Calculated properties

Compound & Symmetry & System & Functional & Remark & Result \\
\hline
bixbyite scandium oxide & - & hydrogen in an interstitial position, charge +1, C1 symmetry, local vibrational mode: the 2nd highest of 3, a bend or wag of H across its bond to O & DFT (r2SCAN) & - & isotope shift of the harmonic wavenumber (D in place of the defect's H) -294.9 cm-1; harmonic H/D wavenumber ratio (D in place of the defect's H) 1.367 \\
HfZrO4 & Pc & C on O's site next to interstitial H, polar orthorhombic phase, Hf and Zr in alternate (001) planes, charge +3, at a 3-fold site of O, C1 symmetry, local vibrational mode: the 2nd highest of 5, a bend or wag of H across its bond to C & DFT (r2SCAN) & the structure may be metastable in r2SCAN & isotope shift of the harmonic wavenumber (D in place of the defect's H) -368.6 cm-1; harmonic H/D wavenumber ratio (D in place of the defect's H) 1.365; isotope shift of the harmonic wavenumber (¹³C in place of ¹²C at the defect's C) -1.1 cm-1 \\
monoclinic gallium oxide & - & magnesium–hydrogen complex ($\mathrm{Mg_{Ga}}$–$\mathrm{H_{i}}$), charge 0, at a 6-fold site of Ga, C1 symmetry, local vibrational mode: the 2nd highest of 2, a bend or wag of H across its bond to O & DFT (r2SCAN) & - & isotope shift of the harmonic wavenumber (D in place of the defect's H) -305.6 cm-1; harmonic H/D wavenumber ratio (D in place of the defect's H) 1.366; isotope shift of the harmonic wavenumber (¹⁸O in place of ¹⁶O at an O 0.98 Å from the defect's H) -2.3 cm-1 \\
monoclinic HfO2 & P21/c & C on O's site next to C on O's site, charge +1, at a 3-fold site of O, C1 symmetry, local vibrational mode: the only one, mainly a stretch of C-C & DFT (r2SCAN) & its lab check passed, but had no case like this & isotope shift of the harmonic wavenumber (¹³C in place of ¹²C at both of the defect's C) -64.3 cm-1 \\
tetragonal rutile tin dioxide & - & vacancy–hydrogen complex ($\mathrm{Va_{Sn}}$–$\mathrm{H_{i}}$), charge -3, C1 but nearly Cs symmetry, local vibrational mode: the 3rd highest of 3 found about its light atoms, mostly of atoms other than the defect's H, in a phonon gap & DFT (r2SCAN) & its lab check passed, but had no case like this; further local modes may be missing & isotope shift of the harmonic wavenumber (D in place of the defect's H) -5.4 cm-1; harmonic H/D wavenumber ratio (D in place of the defect's H) 1.013 \\
bixbyite indium oxide & - & zinc–hydrogen complex ($\mathrm{Zn_{In}}$–$\mathrm{H_{i}}$), charge 0, C1 symmetry, local vibrational mode: the highest of 3, mainly a stretch of O-H & DFT (r2SCAN) & rough, as the stretch pulls hard on its neighbours & isotope shift of the harmonic wavenumber (D in place of the defect's H) -770.6 cm-1; harmonic H/D wavenumber ratio (D in place of the defect's H) 1.367; isotope shift of the harmonic wavenumber (¹⁸O in place of ¹⁶O at an O 1.01 Å from the defect's H) -10.7 cm-1 \\
4H-silicon carbide & - & carbon–phosphorus complex ($\mathrm{C_{Si}}$–$\mathrm{P_{Si}}$), 4H polytype, charge +1, C1 symmetry, local vibrational mode: the 2nd highest of 7, mostly of atoms other than the defect's C and P, in a phonon gap & DFT (r2SCAN) & its lab check passed, but had no case like this & isotope shift of the harmonic wavenumber (¹³C in place of ¹²C at the defect's C) -0.8 cm-1 \\
AlAs (aluminum arsenide) & - & oxygen–hydrogen complex ($\mathrm{O_{As}}$–$\mathrm{H_{i}}$), charge 0, Cs symmetry, local vibrational mode: the 2nd highest of 10 found about its light atoms, a bend or wag of H across its bonds to Al and Al & DFT (r2SCAN) & further local modes may be missing & isotope shift of the harmonic wavenumber (D in place of the defect's H) -194.3 cm-1; harmonic H/D wavenumber ratio (D in place of the defect's H) 1.349; isotope shift of the harmonic wavenumber (¹⁸O in place of ¹⁶O at the defect's O) -2.0 cm-1 \\
Si (silicon) & - & substitutional oxygen, charge +1, C2v symmetry, local vibrational mode: the highest of 2, an asymmetric Si-O-Si stretch & DFT (r2SCAN) & - & isotope shift of the harmonic wavenumber (¹⁸O in place of ¹⁶O at the defect's O) -34.7 cm-1 \\
diamond-cubic Ge & Fd-3m & Si on Ge's site next to interstitial H, at the measured lattice, charge -1, C3v symmetry, local vibrational mode: the highest of 3, mainly a stretch of Si-H & DFT (r2SCAN) & the cell may be too small; rough, as the stretch pulls hard on its neighbours & isotope shift of the harmonic wavenumber (D in place of the defect's H) -466.8 cm-1; harmonic H/D wavenumber ratio (D in place of the defect's H) 1.397; isotope shift of the harmonic wavenumber (³⁰Si in place of ²⁸Si at the defect's Si) -1.3 cm-1 \\
zincblende SiGe & F-43m & silicon self-interstitial, an ordered alloy, charge 0, C1 symmetry, local vibrational mode: the 4th highest of 4, mostly of atoms other than the defect's Si, in a phonon gap & DFT (r2SCAN) & its lab check passed, but had no case like this & isotope shift of the harmonic wavenumber (³⁰Si in place of ²⁸Si at the defect's Si) -0.2 cm-1 \\
m-zirconia & - & silicon–hydrogen complex ($\mathrm{Si_{Zr}}$–$\mathrm{H_{i}}$), charge -1, C1 symmetry, local vibrational mode: the 5th highest of 6, a bend or wag of H across its bond to Si & DFT (r2SCAN) & - & isotope shift of the harmonic wavenumber (³⁰Si in place of ²⁸Si at the defect's Si) -1.6 cm-1 \\
β-silicon nitride & - & boron–carbon complex ($\mathrm{B_{Si}}$–$\mathrm{C_{N}}$), charge +1, C1 symmetry, local vibrational mode: the highest of 3 & DFT (r2SCAN) & may lie within the host's longitudinal optical band & isotope shift of the harmonic wavenumber (¹⁰B in place of ¹¹B at the defect's B) 28.1 cm-1; isotope shift of the harmonic wavenumber (¹⁵N in place of ¹⁴N at an N 1.48 Å from the defect's B) -7.3 cm-1 \\
GaN (gallium nitride) & - & lithium–silicon complex ($\mathrm{Li_{Ga}}$–$\mathrm{Si_{Ga}}$), charge -1, Cs symmetry, local vibrational mode: the 2nd highest of 5 found about its light atoms, mainly a stretch of N-Si & DFT (r2SCAN) & further local modes may be missing; may lie within the host's longitudinal optical band & isotope shift of the harmonic wavenumber (³⁰Si in place of ²⁸Si at the defect's Si) -3.0 cm-1; isotope shift of the harmonic wavenumber (¹⁵N in place of ¹⁴N at an N 1.79 Å from the defect's Si) -10.1 cm-1 \\
alpha-quartz silica & P3$_{2}$21 & carbon–vacancy complex ($\mathrm{C_{Si}}$–$\mathrm{Va_{Si}}$), charge 0, C1 symmetry, local vibrational mode: the 5th highest of 5, in a phonon gap & DFT (r2SCAN) & its lab check passed, but had no case like this; may depend on the cell's size and k-points; may lie within the host's longitudinal optical band & isotope shift of the harmonic wavenumber (¹⁸O in place of ¹⁶O at the defect's O) -2.6 cm-1 \\
α-alumina & R-3c & nitrogen–vacancy complex ($\mathrm{N_{O}}$–$\mathrm{Va_{O}}$), charge +1, C1 symmetry, local vibrational mode: the only one & DFT (r2SCAN) & its lab check passed, but had no case like this & isotope shift of the harmonic wavenumber (¹⁵N in place of ¹⁴N at the defect's N) -22.0 cm-1 \\
2H-molybdenum disulfide & - & nitrogen–niobium complex ($\mathrm{N_{S}}$–$\mathrm{Nb_{Mo}}$), 2H polytype, at the measured lattice, charge 0, Cs symmetry, local vibrational mode: the 3rd highest of 4 & DFT (r2SCAN) & - & isotope shift of the harmonic wavenumber (¹⁵N in place of ¹⁴N at the defect's N) -17.1 cm-1 \\
h-boron nitride & P6$_{3}$/mmc & hydrogen in an interstitial position, at the measured lattice, charge -1, C3v symmetry, local vibrational mode: the only one, mainly a stretch of B-H & DFT (r2SCAN) & - & isotope shift of the harmonic wavenumber (D in place of the defect's H) -691.2 cm-1; harmonic H/D wavenumber ratio (D in place of the defect's H) 1.371; isotope shift of the harmonic wavenumber (¹⁰B in place of ¹¹B at a B 1.21 Å from the defect's H) 7.1 cm-1 \\
InGaZnO4 & P2/m & interstitial N, Ga and Zn ordered in rows, charge 0, C1 but nearly Cs symmetry, local vibrational mode: the highest of 2, mainly a stretch of O-N & DFT (r2SCAN) & its lab check passed, but had no case like this & isotope shift of the harmonic wavenumber (¹⁵N in place of ¹⁴N at the defect's N) -20.1 cm-1; isotope shift of the harmonic wavenumber (¹⁸O in place of ¹⁶O at an O 1.35 Å from the defect's N) -31.2 cm-1 \\
ZnO (zinc oxide) & - & fluorine–nitrogen complex ($\mathrm{F_{O}}$–$\mathrm{N_{O}}$), charge 0, Cs symmetry, local vibrational mode: the highest of 4, mainly a stretch of Zn-N & DFT (r2SCAN) & its lab check passed, but had no case like this & isotope shift of the harmonic wavenumber (¹⁵N in place of ¹⁴N at the defect's N) -20.1 cm-1 \\
anatase TiO2 & I41/amd & Al on Ti's site next to interstitial H, charge 0, C1 symmetry, local vibrational mode: the highest of 2, mainly a stretch of O-H & DFT (r2SCAN) & - & isotope shift of the harmonic wavenumber (D in place of the defect's H) -976.7 cm-1; harmonic H/D wavenumber ratio (D in place of the defect's H) 1.375; isotope shift of the harmonic wavenumber (¹⁸O in place of ¹⁶O at an O 0.98 Å from the defect's H) -11.1 cm-1 \\